1. clean TiN(100), reaction Ru(dmbd)(CO)3 → Ru(dmbd)(CO)2* + CO* (Ru(dmbd)(CO)3 = tricarbonyl(2,3-dimethylbutadiene)ruthenium), supercell area of 1.16 nm²: RPBE//r2SCAN+rVV10 (remark: not checked against measurements) E(adsorbed products) − E(separated reactants), with the surface annealed 0.99 eV
2. elementary step O<sub>2</sub>* → 2O* on Rh(111) in the presence of 1.9 acac* per nm², 1.57 nm² cell, acac: acetylacetonate: rev-vdW-DF2 (remark: not checked against measurements) energy change of the surface reaction, each species adsorbed on its own -2.53 eV
3. reaction Ta(NH2)Cp(CO)* → TaCp(NH)(CO)* + H* on N-terminated ε-TaN(10-11): optB88-vdW//rev-vdW-DF2 (remark: this method puts whole depositions too far uphill) energy change of the surface reaction, each species adsorbed on its own -0.73 eV
4. the reaction Al(CH3CH(CH2)CH3)(Me-amd)* → Al(CH3CH(CH2)CH3)* + Me-amd* on Al-terminated RuAl(100), Me-amd: N,N'-dimethylacetamidinate: r2SCAN+rVV10//rev-vdW-DF2 (remark: this method puts whole depositions too far uphill) energy change of the surface reaction, each species adsorbed on its own 0.42 eV
5. hydrogen-passivated Si<sub>0.5</sub>Ge<sub>0.5</sub>(100)-2×1 surface with a single H bonded to every dimer atom, etch step (*Si)SiH3 + H(g) → *Si• + SiH4(g) (H• breaking the last Si-Si back bond; once the site has reacted with 2 H2), at a site with one Si that starts bonded to H at 1.48, H at 1.49, H at 1.49 and Si at 2.35 Å, whose 2.35 Å bond breaks, 1.22 nm² cell: HSE06-D3(BJ)//r2SCAN+rVV10 (remark: not checked against measurements; may include the relief of strain in an etched pit; one random arrangement of the alloy) reaction energy from separated reactants to separated products -1.09 eV, energy of the adsorbed products relative to the separated reactants -1.46 eV, desorption energy of the gas-phase product 0.37 eV
6. the reaction CHCHC(O)CHCHCCH* → CHCHC(O)CHCHC* + CH* on Mo(110): RPBE//rev-vdW-DF2 (remark: not checked against measurements) energy change of the surface reaction, each species adsorbed on its own -0.54 eV
7. MoH<sub>2</sub>* → MoH* + H* on the Si-terminated tetragonal MoSi<sub>2</sub>(112) surface: optB88-vdW//rev-vdW-DF2 (remark: this method puts whole depositions too far uphill) energy change of the surface reaction, each species adsorbed on its own -0.11 eV
8. otherwise Cl-saturated Si(001)(2×1) containing rebonded SB steps, reaction CH3* + H* → CH4(g) (recombinative desorption) at two neighbouring rebonded atoms at a step's foot (Si-CH3 and Si-H), surface supercell of 4.73 nm²: r2SCAN+rVV10 (remark: not checked against measurements; a state with two lone dangling bonds may have a lower, spin-polarized form) reaction energy to the separated products 2.19 eV, energy of reaction to the adsorbed products (desorption not included) 2.04 eV, desorption energy of the gaseous product 0.15 eV
9. *CH<sub>3</sub>C(C)C(C)CHCHCC → *CH<sub>2</sub>C(C)C(C)CHCHCC + *H over Ru(0001): RPBE//rev-vdW-DF2 (remark: not checked against measurements) energy change of the surface reaction, each species adsorbed on its own 0.16 eV
10. OH-terminated amorphous SiO<sub>2</sub> (4.1 OH nm⁻²), reaction O-[C3H9Si]* + HfCp2Cl2 → O-Hf(C5H5)2Cl* + [C3H9Si]Cl (HfCp2Cl2 = dichlorobis(cyclopentadienyl)hafnium) at a full inhibitor layer of (dimethylamino)trimethylsilane (bound by SiMe3(NMe2) + H* → SiC3H9* + C2H7N; 2.8 per nm²), less one molecule per cell,, supercell area of 1.45 nm²: r2SCAN+rVV10 (remark: not checked against measurements; one patch of a glass that a learned potential made; the slab has a lower form) energy change of reaction from isolated reactants to adsorbed products 0.93 eV, reaction energy from the separated reactants to the separated products -0.16 eV
11. dissociation of adsorbed AlHCl2 into adsorbed AlCl2 and H on Cu(111): optB88-vdW//rev-vdW-DF2 (remark: this method puts whole depositions too far uphill) energy change of the surface reaction, each species adsorbed on its own -0.13 eV
12. pristine W(110), reaction HfCp(NMe2)3 → C11H22HfN3* + H* (by C-H scission; HfCp(NMe2)3 = (cyclopentadienyl)tris(dimethylamido)hafnium) at a full inhibitor layer of hexafluoroacetylacetone (enol) (bound by Hhfac → C5HO2F6* + ½ H2; 2.0 per nm²), supercell area of 1.48 nm²: rev-vdW-DF2//r2SCAN+rVV10 (remark: not checked against measurements; a product has no bond to the surface, and might desorb) energy change of reaction from isolated reactants to adsorbed products -1.33 eV
13. hydroxylated m-ZrO<sub>2</sub>(-111), bridging OH coverage 4.5 nm⁻², reaction O-H* + Hf(NO3)4 → O-Hf(NO3)3* + HNO3, supercell area of 1.33 nm²: r2SCAN+rVV10 (remark: not checked against measurements) energy change of reaction from isolated reactants to adsorbed products -2.08 eV, reaction energy from the separated reactants to the separated products -1.03 eV, annealed-surface reaction energy, separated reactants to separated products -1.53 eV, desorption energy of the gaseous by-product 1.05 eV
14. amorphous-phase Hf<sub>2</sub>Si<sub>2</sub>O<sub>5</sub>N<sub>2</sub>, reaction Hf-N + H2O → Hf-OH + H-N of one molecule with one Hf-N bond, at one 2.17 Å bond picked as typical, with the attacked Hf bonded to 3 N and 5 O, and the leaving N to 1 Si and 3 Hf at angles of 90°, 109° and 125° to the bond: rev-vdW-DF2 on r2SCAN+rVV10 geometries (remark: the same calculation in r2SCAN+rVV10 missed its lab check on reaction energies; a learned potential made the glass; other bonds change too; the search is unsure in glasses with a metal; the attacked bond doesn't fully break) energy of reaction from the separated gas molecule and glass, negative when energetically favored 0.49 eV
15. splitting of surface-bound SiHF<sub>3</sub> into surface-bound SiF<sub>3</sub> and one hydrogen adatom on the nickel/silicon-terminated (010) face of NiSi (b the shortest axis, c the longest): optB88-vdW//rev-vdW-DF2 (remark: not checked against measurements) energy change of the surface reaction, each species adsorbed on its own -0.71 eV
16. reaction Pt(cyclo[CH2CH2CHCHCH2CHCHCH])* → Pt* + cyclo[CH2CH2CHCHCH2CHCHCH]* on Si-terminated PtSi(011) (axes b < a < c): rev-vdW-DF2 (remark: this method puts whole depositions too far uphill; the surface itself rearranges) energy change of the surface reaction, each species adsorbed on its own 0.73 eV
17. OH-terminated amorphous HfO<sub>2</sub> (6.7 OH nm⁻²), reaction O-H* + Hf(MeCp)2Me(OMe) → O-Hf(MeCp)2(OMe)* + CH4 (Hf(MeCp)2Me(OMe) = methoxo(methyl)bis(methylcyclopentadienyl)hafnium) at a full inhibitor layer of acetylacetone (enol) (bound by Hacac + OH* → C5H7O2* + H2O; 3.3 per nm²), supercell area of 1.19 nm²: ωB97M-V//r2SCAN+rVV10 (remark: not checked against measurements; a surface atom is drawn up, over an unknown barrier; one patch of a glass that a learned potential made; the separated products may be too high) reaction energy from the separated reactants to the separated products 0.24 eV
18. reaction CH<sub>3</sub>CHCH* → CH<sub>3</sub>CCH* + H* on Ru/Si-terminated CsCl-type RuSi(110): optB88-vdW//rev-vdW-DF2 (remark: not checked against measurements) energy change of the surface reaction, each species adsorbed on its own 0.47 eV
19. *CH<sub>3</sub>N(CH<sub>3</sub>)CH<sub>2</sub>CHN(CH<sub>3</sub>)CH<sub>3</sub> → *CH<sub>3</sub>N(CH<sub>3</sub>)CH<sub>2</sub>CN(CH<sub>3</sub>)CH<sub>3</sub> + *H over Ni(111): RPBE//rev-vdW-DF2 (remark: not checked against measurements) energy change of the surface reaction, each species adsorbed on its own -0.16 eV
20. the reaction NO* → N* + O* on Si-terminated CoSi2(111): rev-vdW-DF2 (remark: not checked against measurements; the surface itself rearranges) energy change of the surface reaction, each species adsorbed on its own -1.36 eV
21. amorphous Si<sub>3</sub>N<sub>4</sub> film surface with NH<sub>2</sub> and NH site densities of 4.3 and 4.3 nm⁻², respectively, reaction N-H* + ZrCl4 → N-ZrCl3* + HCl, supercell area of 1.16 nm²: rev-vdW-DF2//r2SCAN+rVV10 (remark: not checked against measurements; its edge-sharing tetrahedra may be unusually reactive; one patch of a glass that a learned potential made; the slab has a lower form) energy change of reaction from isolated reactants to adsorbed products -0.79 eV, reaction energy from the separated reactants to the separated products -0.38 eV, desorption energy of the gaseous by-product 0.42 eV
22. hydrogen-covered 4H-SiC(0001), reaction SiH2(g) + H* → SiH3* (insertion in a surface bond) at a surface Si atom, surface supercell of 0.98 nm²: ωB97M-V//r2SCAN+rVV10 (remark: not checked against measurements; a structure isn't fully relaxed) reaction energy from separated reactants to product -0.73 eV
23. pristine Co(0001), reaction Mo(NMe2)4 → Mo(NMe2)3* + NMe2* (Mo(NMe2)4 = tetrakis(dimethylamido)molybdenum), supercell area of 0.84 nm²: optB88-vdW//r2SCAN+rVV10 (remark: not checked against measurements) energy change of reaction from isolated reactants to adsorbed products -2.71 eV
24. reaction MeCpH* → (MeCp)* + H* on Ir(111), MeCpH: 1-methylcyclopentadiene: optB88-vdW//rev-vdW-DF2 (remark: not checked against measurements) energy change of the surface reaction, each species adsorbed on its own -0.31 eV